Simulation summary

According to PBEsol on HSE06 geometries, Be on C's site next to interstitial H in C (space group Fd-3m) (charge 0, spin 1/2, about Cs symmetry, nucleus: C with 3 C at 1.50 to 1.52 Å and 1 Be at 1.58 Å, 2.74 Å from the atom with the most spin, mean of 2 alike) (remark: probably depends on the cell's size) has an isotropic HFCC for ¹³C of 3.33 MHz, a dipolar ¹³C hyperfine coupling constant T (A∥ = a_iso + 2T) of 5.38 MHz and an integrated spin magnetization in the atom's Voronoi volume of 0.039 electrons.
At the DD-PBE0 on HSE06 geometries level, the Pt interstitial in 4H-silicon carbide (space group #186) (4H polytype, charge -1, spin 1/2, about C1 symmetry, nucleus: C with 3 Si at 1.79 to 1.91 Å and 1 Pt at 2.02 Å, 2.39 Å from the atom with the most spin) shows an isotropic HFCC for ¹³C of 25.4 MHz, a dipolar ¹³C hyperfine coupling constant T (A∥ = a_iso + 2T) of 8.49 MHz and an integrated spin magnetization in the atom's Voronoi volume of 0.086 electrons.